Formula  Space group  Method  Remark  Result
Sn2Bi2STe4  P-3m1  r2SCAN-L  -  hole conductivity effective mass (directional harmonic mean) 0.161 m_0
ordered Mg0.8Hg0.2O  I4/m  DFT-PBEsol  doubtful  hole conductivity effective mass (directional harmonic mean) 1.834 m_0
MgTlBi  F-43m  DFT-PBEsol  doubtful  hole conductivity effective mass (directional harmonic mean) 0.108 m_0
AgGeP  R3m  DFT-HSE06  doubtful  hole conductivity effective mass (directional harmonic mean) 0.341 m_0
ordered BaAl1.5In0.5O4  P3  TASK  doubtful  hole conductivity effective mass (directional harmonic mean) 3.095 m_0
Ba2AsPS6  R3  mBEEF  -  hole conductivity effective mass (directional harmonic mean) 0.881 m_0
ordered CdS0.5Se0.25Te0.25  P-4m2  DFT-PBEsol  doubtful  hole conductivity effective mass (directional harmonic mean) 0.172 m_0
TlRhTiMg  F-43m  mTASK  doubtful  hole conductivity effective mass (directional harmonic mean) 0.727 m_0
SrNa2SbH  P4/mmm  DFT-r2SCAN  -  hole conductivity effective mass (directional harmonic mean) 0.288 m_0
ordered CdGeP1.5As0.5  C2  DFT-r2SCAN  -  hole conductivity effective mass (directional harmonic mean) 0.157 m_0
LaCsSe2  P-3m1  DFT-PBEsol  -  hole conductivity effective mass (directional harmonic mean) 0.626 m_0; G_Hill 16.42 GPa; aggregate Young's modulus Y (VRH) 42.27 GPa; C11 57.69 GPa; C12 23.68 GPa
AlInGa2O4F4  Amm2  DFT (LDA)  doubtful  hole conductivity effective mass (directional harmonic mean) 3.254 m_0
MgCu2SiS4  Pc  DFT-r2SCAN  doubtful  hole conductivity effective mass (directional harmonic mean) 1.040 m_0
ordered CdIn1.5Ga0.5O4  R-3m  EV93  doubtful  hole conductivity effective mass (directional harmonic mean) 1.721 m_0
Al2SSe2  I4_1md  DFT-r2SCAN  -  hole conductivity effective mass (directional harmonic mean) 0.556 m_0
ScMoN3  Cmcm  mBEEF  -  hole conductivity effective mass (directional harmonic mean) 0.572 m_0
SrVNO2  Ima2  DFT-PBEsol  -  hole conductivity effective mass (directional harmonic mean) 1.252 m_0
HfAu2Rb2S4  C222  DFT-PBEsol  -  hole conductivity effective mass (directional harmonic mean) 0.726 m_0; G_Hill 15.62 GPa; aggregate Young's modulus Y (VRH) 40.22 GPa; Poisson's ratio ν_H in the Hill approximation 0.288; longitudinal wave velocity of the polycrystalline aggregate 2.899 km s⁻¹
Mg3Be2Se5  R3m  LAK  -  hole conductivity effective mass (directional harmonic mean) 0.686 m_0
LaLi2InO4  P-3m1  DFT-PBEsol  doubtful  hole conductivity effective mass (directional harmonic mean) 2.190 m_0
AgCuGe2N2O2  Pm  r2SCAN+D3(BJ)-ATM  -  hole conductivity effective mass (directional harmonic mean) 1.109 m_0; Γ-point frequency of the computational cell's topmost phonon branch 896.8 cm^-1; energy of mixing ΔE_mix (reference states: CuGeNO and AgGeNO, both in space group Pmc21) -11.09 meV/atom
scheelite-type calcium molybdenum oxide  -  DFT-PBEsol  doubtful  hole conductivity effective mass (directional harmonic mean) 2.087 m_0
Pb3Sn5O12  P1  DFT (LDA)  doubtful  hole conductivity effective mass (directional harmonic mean) 1.508 m_0
ScNaTe2  P-3m1  DFT (LDA)  -  hole conductivity effective mass (directional harmonic mean) 0.236 m_0
Cu2CdSiSTe2Se  Cm  optB86b-vdW  doubtful  hole conductivity effective mass (directional harmonic mean) 0.490 m_0
ordered BeSn0.5Ge0.5P2  I-4  DFT-r2SCAN  -  hole conductivity effective mass (directional harmonic mean) 0.252 m_0
TiCaLi2O4  I-42m  DFT-PBEsol  -  hole conductivity effective mass (directional harmonic mean) 3.086 m_0; G_Hill 32.96 GPa; aggregate Young's modulus Y (VRH) 87.44 GPa; C11 219.3 GPa; C12 53.94 GPa
Bi2Sr2S5  C2/m  DFT-r2SCAN  doubtful  hole conductivity effective mass (directional harmonic mean) 0.349 m_0
TiSi3C4  P3m1  DFT (LDA)  -  hole conductivity effective mass (directional harmonic mean) 0.737 m_0
In2CN2O2  P63/mmc  revTPSS  doubtful  hole conductivity effective mass (directional harmonic mean) 1.371 m_0
In3Na2BrCl4  C2/m  DFT-r2SCAN  -  hole conductivity effective mass (directional harmonic mean) 0.928 m_0; Γ-point frequency of the computational cell's topmost phonon branch 203.7 cm^-1; energy of mixing ΔE_mix (reference states: Na2In3Br5 and Na2In3Cl5, both in space group C2/m) -3.049 meV/atom
IrNaS2  R-3m  WC  -  hole conductivity effective mass (directional harmonic mean) 0.921 m_0